| compound | symmetry | system | method | remark | result |
|---|---|---|---|---|---|
| monoclinic CuAl | C2/m | randomly placed Al atoms on Cu sites, 3.0 per 100 lattice sites, or 6% of the Cu sites | r2SCAN on PBEsol geometries | - | rough share of the projected density of states at the Fermi level (on Al) 29 %; rough share of the projected density of states at the Fermi level (on Cu) 71 % |
| Ru(0001) with a terrace F coverage of 8.9 nm⁻² | - | etch step *RuF3 + *F → RuF4(g) (the Ru is an adatom, and takes F from the terrace), 1.01 nm² cell | r2SCAN+rVV10 | - | Ru-F distance at the transition state (a bond that the reaction forms) 2.44 Å; Ru-F distance at the transition state (a bond that the reaction breaks) 2.62 Å; lower bound on the transition state's imaginary frequency 96 cm-1 |
| scandium-doped wurtzite AlN (27.1% of cation sites) | - | (0001) film at +1% biaxial strain, one quasi-random Al35Sc13N48 cell, lowest unconstrained path found for polarization reversal in 48 formula units | HSE06 on r2SCAN+rVV10 geometries | not checked against measurements | switching barrier 63.3 meV per formula unit |
| MgCp2 adsorbed on bare α-quartz SiO2(0001), closed by siloxane bridges | - | coverage 0.70 per nm², intact | r2SCAN+rVV10 | - | net Bader charge on the adsorbate 0.01 e; vacuum level shift on adsorption 0.02 eV |
| amorphous Si3N4 with 4.3 NH2 and 4.3 NH per nm² | - | reaction [CH2O3S]H* + RuO4 → [CH2O3S]ORuO2(OH)* at a full inhibitor layer of methanesulfonic acid (bound by MeSO3H + NH2* → CH3SO3* + NH3; 3.4 per nm²), less one molecule per cell,, 1.16 nm² cell | HSE06-D3(BJ)//r2SCAN+rVV10 | not checked against measurements; its edge-sharing tetrahedra may be unusually reactive; one patch of a glass that a learned potential made; the slab has a lower form | reaction energy (from the separated reactants to the adsorbed products) -1.78 eV |
| amorphous InGaZnO4 of low density (5.53 g/cm³) | - | O atom (bonded to 1 In, 1 Ga and 1 Zn at 1.80 to 2.17 Å), defect-free, quenched sample 1 | r²SCAN | such values missed their lab check; a learned potential made the glass | quadrupole coupling C_Q of ¹⁷O 5.53 MHz; field-gradient asymmetry η 0.86 |
| the reaction RhCl(CO)2* + Si* → Rh(CO)2* + SiCl* on Si-terminated MnP-type RhSi(011) (axes b < a < c) | - | - | harmonic transition-state theory on optB88-vdW//rev-vdW-DF2 | the same calculation in rev-vdW-DF2 missed its lab check on barriers | log10 of the forward rate constant in s⁻¹ (200 °C, per site at unit coverages) 6.0; log10 of the forward rate constant in s⁻¹ (300 °C, per site at unit coverages) 7.4; log10 of the forward rate constant in s⁻¹ (400 °C, per site at unit coverages) 8.4; log10 of the backward rate constant in s⁻¹ (300 °C, per site at unit coverages) 3.5 |
| bare W(110) | - | reaction [S]* + Ta(NMe2)5 → NMe2* + [S]Ta(NMe2)4* (Ta(NMe2)5 = pentakis(dimethylamido)tantalum) at a full inhibitor layer of butanethiol (bound by BuSH → C4H9* + S* + ½ H2; 2.7 per nm²), less one molecule per cell,, 1.48 nm² cell | optB88-vdW//r2SCAN+rVV10 | not checked against measurements; from a constrained structure, not a true saddle | transition-state energy (relative to the separated reactants) -0.44 eV; activation barrier (from the adsorbed state) 1.01 eV |
| gas-phase reaction SbH2(vinyl) → SbH + C2H4 | - | - | transition-state theory on ωB97M(2)//PBE0-D3(BJ) | not checked against measurements; the products need a change of spin | log10 of the high-pressure rate constant in s⁻¹ (200 °C) -3.4; log10 of the high-pressure rate constant in s⁻¹ (300 °C) -0.5; log10 of the high-pressure rate constant in s⁻¹ (400 °C) 1.6 |
| a-InGaZnO (In:Ga:Zn = 5:1:3) | - | O atom (bonded to 4 In; 3.72 Å from the defect) at an O vacancy (charge +2; the missing O was bonded to 1 Ga and 2 Zn; nearest metals Zn at 2.4 Å, Zn at 2.5 Å, Ga at 2.7 Å, In at 2.9 Å and Ga at 3.4 Å) | r²SCAN | not checked against measurements; a learned potential made the glass; without the cell's charged background, about 0.2 eV higher per unit of positive charge; with the core hole its sign may differ | initial-state O 1s binding-energy shift (relative to its element's mean in the defect-free film) 0.25 eV; initial-state O 1s binding-energy shift (relative to the same atom without the defect) 0.04 eV |
| gas-phase dissociation SnHEt2 → SnEt2 + H | - | - | CCSD(T)//ωB97X-D3(BJ) | not checked against measurements | bond dissociation energy at 0 K 1.97 eV |
| Si | - | pair made of B at a substitutional site and Au at a substitutional site, charge +1, spin 1/2, about C3v symmetry, nucleus: Si with 4 Si at 2.35 to 2.38 Å, 6.2 Å from the atom with the most spin, mean of 3 alike | PBEsol on HSE06 geometries | sensitive to the k-mesh; the isotropic part lacks core polarization | isotropic ²⁹Si hyperfine coupling a -9.36 MHz; axial ²⁹Si hyperfine coupling b (A∥ = a + 2b) -3.49 MHz |
| the gas-phase dissociation TaCl4(OiPr) → TaCl3(OiPr) + Cl | - | - | B2GP-PLYP-D3(BJ)//ωB97X-D3(BJ) | not checked against measurements | bond dissociation energy at 0 K 4.04 eV |
| reaction GeCl$_3$(NSi$_2$H$_6$)(g) + e⁻ → GeCl$_3$⁺(g) + NSi$_2$H$_6$(g) + 2e⁻ | - | - | B2GP-PLYP-D3(BJ)//ωB97X-D3(BJ) | not checked against measurements | thermochemical threshold energy at 0 K 12.45 eV |
| ferroelectric orthorhombic HfO$_2$ | - | Ag in an interstitial position | r²SCAN | - | distance from the Ag atom to its nearest neighbour, O (charge +3) 1.95 Å; distance from the Ag atom to its nearest neighbour, O (charge +2) 2.01 Å; distance from the Ag atom to its nearest neighbour, O (charge +1) 2.10 Å; distance from the Ag atom to its nearest neighbour, O (charge -1) 2.29 Å |
| Si0.5Ge0.5(100)-(2×1), with one H on each dimer atom | - | reaction Si-H* + MoO2Cl2 → Si-MoO2Cl* + HCl (ligand exchange on a hydrogen-ended surface), 1.22 nm² cell | r2SCAN+rVV10 | not checked against measurements; one random arrangement of the alloy | adsorption energy before reaction (negative if bound) -0.46 eV; reaction energy (from the separated reactants to the separated products) 0.62 eV; reaction energy (from the separated reactants to the adsorbed products, before desorption) 0.29 eV; desorption energy of the gaseous product 0.33 eV |
| amorphous Si2N2O with 1.7 NH2, 3.4 OH and 3.4 NH per nm² | - | surface Si atom (bonded to 4 N; 3.4 Å below the surface's top heavy atom) | HSE06 ΔSCF on r2SCAN+rVV10 geometries | its lab check passed, but had no case like this; one small patch, and a learned potential made the glass; the surface is metastable, as it has a lower form | core-level Si 2p3/2 binding energy (from the vacuum level, calibrated to one measured line) 106.92 eV; core-level Si 2p3/2 binding-energy shift (relative to the substrate's own line) 0.22 eV |
| GaAs | - | Mg in an interstitial position, charge +2, no free-carrier scattering, 1e20 defects/cm³ | r2SCAN + T-matrix and Boltzmann transport | this method missed its lab check on dopants that give free carriers; the defect's scattering is probably a little low | lattice thermal conductivity at 300 K (free paths limited by boundaries to 20 nm) 5.41 W/(m K); lattice thermal conductivity at 300 K (free paths limited by boundaries to 100 nm) 11.0 W/(m K); lattice thermal conductivity at 300 K (free paths limited by boundaries to 1000 nm) 20.7 W/(m K) |
| O interstitial in amorphous In-Ga-Zn-O (In:Ga:Zn = 2:3:1) | - | at a site where it rests at charge 0 as a peroxide ion, with O bonded to In at 2.12 Å, In at 2.19 Å, and O bonded to Ga at 2.00 Å, Ga at 2.03 Å | HSE | a learned potential made the glass; not checked against measurements, and a related check on crystals missed; a single hole may be bound too weakly; one site in one model | transition level below conduction band (0/-1) 0.90 eV; transition level below conduction band (-1/-2) 1.50 eV; transition level above valence band (0/-1) 1.83 eV; transition level above valence band (-1/-2) 1.23 eV |
| N$_2$H$_4$(ads) → NH$_2$NH(ads) + H(ads) on Mo(110) at a PhEt precoverage of 1.7 nm⁻² | - | 1.75 nm² cell, PhEt: ethylbenzene | harmonic transition-state theory on optB88-vdW//rev-vdW-DF2 | the same calculation in rev-vdW-DF2 missed its lab check on clean surfaces' barriers; the search may have missed a lower arrangement of the layer | log10 of the forward rate constant in s⁻¹ (200 °C) 9.8; log10 of the forward rate constant in s⁻¹ (300 °C) 10.4; log10 of the forward rate constant in s⁻¹ (400 °C) 10.8; log10 of the backward rate constant in s⁻¹ (300 °C, per site at unit coverages) -2.6 |
| yttrium-doped wurtzite AlN (33.3% of cation sites) | - | (0001) film at +2% biaxial strain, one quasi-random Al32Y16N48 cell | r2SCAN+rVV10 | - | volume per cation site 25.51 Å³; c/a ratio 1.482; mean internal parameter u 0.4031; mean in-plane stress (positive if tensile) 5.0 GPa |
| gaseous B(CH2SiMe3)Cl2⁻ | - | doublet, anion of: dichloro(trimethylsilylmethyl)borane | ωB97X-D3(BJ) | the ion is at best metastable | B-C distance (center to ligand) 1.604 Å; B-Cl distance (center to ligand) 1.877 Å; smallest C-B-Cl angle 113 degrees; largest C-B-Cl angle 114 degrees; Cl-B-Cl angle 110 degrees |
| hexagonal Pd$_2$As | - | r2SCAN structure | r2SCAN + Boltzmann transport with a constant relaxation time | this method missed its lab check on Hall coefficients for a constant mean free path | ordinary weak-field Hall coefficient at 295 K (negative if electron-like) (field along a) 0.382 ×10⁻¹⁰ m³/C; ordinary weak-field Hall coefficient at 295 K (negative if electron-like) (field along c) 0.610 ×10⁻¹⁰ m³/C; ordinary weak-field Hall coefficient at 295 K (negative if electron-like) (averaged over directions) 0.458 ×10⁻¹⁰ m³/C |
| t-PbTiO$_3$(001) (space group P4mm) between Ni-terminated NiAl(001) electrodes in short circuit | - | 17 cation planes thick, ending in TiO2, CsCl-type NiAl strained to fit the film, abrupt single-domain model, planes counted from the interface that the polarization points away from | r2SCAN+rVV10 | not checked against measurements | out-of-plane polar cation-anion offset in cation plane 13 0.26 Å; out-of-plane polar cation-anion offset in cation plane 14 0.31 Å; out-of-plane polar cation-anion offset in cation plane 15 0.22 Å; out-of-plane polar cation-anion offset in cation plane 16 0.27 Å; out-of-plane polar cation-anion offset in cation plane 17 0.15 Å |
| polar orthorhombic (Pca21) ZrO$_2$ with Cd on 9.38% of the cation sites and compensating vacancies on 4.69% of the O sites | - | stress-free, one quasi-random Zr29Cd3O61 cell, single domain, axis 1 the long one and 3 along the polarization as counted from fluorite | r²SCAN | not checked against measurements; the polar phase is strongly distorted | piezoelectric constant d33 2.6 pm/V; piezoelectric constant d31 4.1 pm/V; piezoelectric constant d32 -4.6 pm/V; piezoelectric constant d15 6.9 pm/V; piezoelectric constant d24 13.1 pm/V; piezoelectric constant d33,f of a clamped film (along c) 1.93 pm/V |
| a-InGaZnO (In:Ga:Zn = 2:1:2) | - | In atom (bonded to 5 O; to 6 O without the defect; 2.61 Å from the defect) at an O vacancy (charge +2; the missing O was bonded to 2 In, 1 Ga and 1 Zn; nearest metals Zn at 1.9 Å, Ga at 2.0 Å, In at 2.4 Å, In at 2.6 Å and Ga at 3.3 Å) | LAK on r2SCAN geometries | such values missed their lab check, which had only other elements; a learned potential made the glass | quadrupole coupling C_Q of ¹¹⁵In -256 MHz |
| elementary step SiH* → H* + Si* on the Si-terminated CoSi$_2$(111) slab | - | - | r2SCAN+rVV10//rev-vdW-DF2 | the same calculation in rev-vdW-DF2 missed its lab check | activation barrier from the adsorbed reactant 1.20 eV |
| bare C54-TiSi$_2$(001) slab | - | reaction Ru(tmm)(CO)3 → Ru(CO)3* + tmm* (Ru(tmm)(CO)3 = tricarbonyl(trimethylenemethane)ruthenium), 1.57 nm² cell | rev-vdW-DF2//r2SCAN+rVV10 | not checked against measurements; the slab has a lower form | reaction energy (from the separated reactants to the adsorbed products) -3.87 eV |
| decomposition of surface-bound C$_2$H$_4$ to surface-bound CH$_2$CH and H on Ir(111) with 3.9 coadsorbed C atoms per nm² | - | 1.03 nm² cell | harmonic transition-state theory on RPBE//rev-vdW-DF2 | the layer rearranges into a lower form than its reference; the search may have missed a lower arrangement of the layer | log10 of the backward rate constant in s⁻¹ (300 °C, per site at unit coverages) 9.9 |
| pyrrole adsorbed on bare Cu(111) | - | coverage 1.14 per nm², intact | r2SCAN+rVV10 | this method missed its lab check | adsorption energy (negative if bound) -0.89 eV |
| gaseous Zn(SiMe3)2⁻ | - | doublet, anion of: bis(trimethylsilyl)zinc | ωB97X-D3(BJ) | - | Hirshfeld charge on the Zn atom -0.08 e; Hirshfeld charge on each trimethylsilyl ligand -0.46 e; Hirshfeld spin population on the Zn atom 0.61; Hirshfeld spin population on each trimethylsilyl ligand 0.19 |
| the second transition state in the aqueous cleavage of the Zn-O bond of Zn(OH)(H2O)2-OZn(OH)(H2O)2 (a cluster model of an oxide of In, Ga, Zn or Sn, such as IGZO or ITO) by Cl⁻ | - | 3 further explicit waters, etchant at 1 mol/L, a path on which the metal first binds the new group; at this point: Zn-O breaks and H transfer | B3LYP-D4/C-PCM | - | Zn-O distance (bond to the leaving group) 2.824 Å; magnitude of the imaginary frequency 77 cm-1 |